Calculated properties

According to rev-vdW-DF2 on r²SCAN+rVV10 geometries, one Sn atom on free-standing monolayer h-BN with a four-atom hole (one N and its three neighbours) whose 6 rim atoms each carry one H (remark: not checked against measurements; assumes that the spin changes freely) has a barrier to pass through the sheet from where it lands of 1.69 eV.

According to HSE06+rVV10 on r²SCAN+rVV10 geometries, one Ca atom on a free-standing trigonal-prismatic (1H) MoS2 monolayer missing two adjacent S atoms from its upper face (remark: not checked against measurements) has a barrier to pass through the sheet from where it lands (from above) of 6.08 eV and a barrier to pass through the sheet from where it lands (from below) of 5.35 eV.

According to RPBE on r²SCAN+rVV10 geometries, a single Pd atom on free-standing graphene with a V_C monovacancy, 6% biaxial tensile strain (remark: not checked against measurements; leaving the opening costs more) has a barrier to pass through the sheet from where it lands of 1.37 eV.

At the rev-vdW-DF2 on r²SCAN+rVV10 geometries level, a single Al adatom on suspended graphene with a tetravacancy made by removing one C atom and its three neighbours, each of its 6 edge atoms terminated by one H (remark: not checked against measurements) shows a barrier to pass through the sheet from where it lands of 1.34 eV.

At the r²SCAN+rVV10 level, one Sn atom on free-standing graphene with a four-atom hole (one C and its three neighbours) (remark: not checked against measurements; a lower path may be missing; leaving the opening costs more) shows a barrier to pass through the sheet from where it lands of 1.64 eV.

According to r²SCAN+rVV10, one Ni atom on free-standing monolayer h-BN with a divacancy (remark: not checked against measurements; leaving the opening costs more) has a barrier to pass through the sheet from where it lands of 0.30 eV.

At the rev-vdW-DF2 on r²SCAN+rVV10 geometries level, single Zn atom on freestanding 1H-MoS2 monolayer with one S vacancy in the top S layer (remark: not checked against measurements; assumes that the spin changes freely) shows a barrier to pass through the sheet from where it lands (from above) of 4.94 eV and a barrier to pass through the sheet from where it lands (from below) of 4.57 eV.

At the rev-vdW-DF2 on r²SCAN+rVV10 geometries level, single V atom on defective monolayer h-BN (free-standing, single B vacancy) (remark: not checked against measurements; leaving the opening costs more) shows a barrier to pass through the sheet from where it lands of 1.18 eV.

According to r²SCAN+rVV10, lone Cd atom on a substrate-free h-BN monolayer with a four-atom hole left by taking out one N and its three nearest neighbours (remark: not checked against measurements; the atom falls into the opening, which then holds it; leaving the opening costs more) has a barrier to pass through the sheet from where it lands of 0.00 eV.

At the r²SCAN+rVV10 level, lone Sr atom on a substrate-free h-BN monolayer with a four-atom hole left by taking out one N and its three nearest neighbours (remark: not checked against measurements; leaving the opening costs more) shows a barrier to pass through the sheet from where it lands of 0.00 eV and a barrier to pass through the sheet from its deepest site of 0.11 eV.

At the rev-vdW-DF2 level, one Zr atom on a free-standing 1H-TaS2 monolayer with a top-bottom S vacancy pair at the closest possible separation (remark: not checked against measurements) shows a barrier to pass through the sheet from where it lands of 2.58 eV.

According to rev-vdW-DF2 on r²SCAN+rVV10 geometries, single K atom on free-standing ML 1T-ZrS2 with a top-bottom S vacancy pair at the shortest possible separation (remark: not checked against measurements; the empty opening is metastable) has a barrier to pass through the sheet from where it lands of 1.94 eV and a barrier to pass through the sheet from its deepest site of 2.40 eV.

At the HSE06+rVV10 on r²SCAN+rVV10 geometries level, single Hf atom on freestanding graphene with a V3 defect (remark: not checked against measurements; leaving the opening costs more; this method shows no barrier at that structure) shows a barrier to pass through the sheet from where it lands of -0.01 eV.

According to RPBE on r²SCAN+rVV10 geometries, a single Ni atom on free-standing graphene with a V_C monovacancy, 6% biaxial tensile strain (remark: not checked against measurements; the saddle is unconfirmed; assumes that the spin changes freely; leaving the opening costs more) has a barrier to pass through the sheet from where it lands of 0.76 eV.

At the RPBE-D3(0) on r²SCAN+rVV10 geometries level, one F atom on free-standing monolayer 1H-MoS2 with O in place of one S of the upper face (remark: r2SCAN+rVV10 missed the one such barrier measured; the atom probably desorbs more easily than it passes; partly strain, at r2SCAN+rVV10's lattice constant) shows a barrier to pass through the sheet from where it lands (from above) of 3.45 eV and a barrier to pass through the sheet from where it lands (from below) of 3.45 eV.

According to rev-vdW-DF2 on r²SCAN+rVV10 geometries, one Pt adatom on free-standing monolayer h-BN with a four-atom hole (one N and its three neighbours) whose 6 rim atoms each carry one H (remark: not checked against measurements) has a barrier to pass through the sheet from where it lands of 1.07 eV.

At the r²SCAN+rVV10 level, one Cu atom on free-standing monolayer 1H-MoS2 with two S vacancies, one in each face and as close as they can be (remark: not checked against measurements) shows a barrier to pass through the sheet from where it lands of 3.00 eV.

According to RPBE on r²SCAN+rVV10 geometries, one Ni atom on free-standing pristine monolayer 1H-MoSe2 (remark: not checked against measurements) has a barrier to pass through the sheet from where it lands of 1.70 eV.

According to rev-vdW-DF2 on r²SCAN+rVV10 geometries, one Mg atom on free-standing monolayer 1T-SnS2 with one S vacancy in the upper face (remark: not checked against measurements; a trap on the path costs more to leave; from below, a trap on the path costs more to leave) has a barrier to pass through the sheet from where it lands (from above) of 0.59 eV and a barrier to pass through the sheet from where it lands (from below) of 1.24 eV.

According to r²SCAN+rVV10, In adatom on free-standing 1L 1H-MoSe2 with a MoSe6 nanopore (one Mo and all six Se bonded to it absent) (remark: not checked against measurements; the empty opening is metastable; the atom falls into the opening, which then holds it; a hop in from further out wasn't calculated; leaving the opening costs more) has a barrier to pass through the sheet from where it lands of 0.00 eV.

At the r²SCAN+rVV10 on rev-vdW-DF2 geometries level, one Y atom on free-standing monolayer 1H-TaS2 with O in place of one S of the upper face (remark: not checked against measurements; noisy, as this method makes the sheet falsely magnetic) shows a barrier to pass through the sheet from where it lands (from above) of 4.47 eV and a barrier to pass through the sheet from where it lands (from below) of 3.88 eV.

At the HSE06+rVV10 on r²SCAN+rVV10 geometries level, one Fe atom on a free-standing 1H-MoS2 monolayer with a top-bottom S vacancy pair at the closest possible separation (remark: not checked against measurements) shows a barrier to pass through the sheet from where it lands of 3.34 eV.

At the RPBE on rev-vdW-DF2 geometries level, one Li atom on a free-standing 1H-TaS2 monolayer with a top-bottom S vacancy pair at the closest possible separation (remark: not checked against measurements; assumes that the spin changes freely) shows a barrier to pass through the sheet from where it lands of 2.81 eV.

At the HSE06+rVV10 on r²SCAN+rVV10 geometries level, Pt single atom on pristine 1T-phase SnS2 monolayer, free-standing (remark: not checked against measurements) shows a barrier to pass through the sheet from where it lands of 2.23 eV.